Computed values

## YPb₂ contact on AlN (000-1)
r2SCAN with HSE06 band edges results
remark: this method failed its lab check
ΦBn: 2.52 eV
ΦBp: 3.09 eV

## chalcopyrite CuAlTe₂ (103)/tetragonal AgGaSe₂ (103) heterostructure
r2SCAN+rVV10 with HSE06 band edges results
remark: not checked against measurements
hole barrier from CuAlTe₂ into AgGaSe₂: 0.54 eV
electron barrier from AgGaSe₂ into CuAlTe₂: 1.27 eV

## tetragonal SnO₂ (110)/tetragonal Li₂CN₂ (100)
r2SCAN+rVV10 results
interface separation energy: 1.15 J/m^2
shortest nearest-neighbour distance across the interface: 2.04 angstrom
dipole-induced potential shift at the interface: 1.64 eV

## Sn(100) on YF3(001) (β-YF3 structure)
r2SCAN+rVV10 results
interface distance d_int: 2.68 angstrom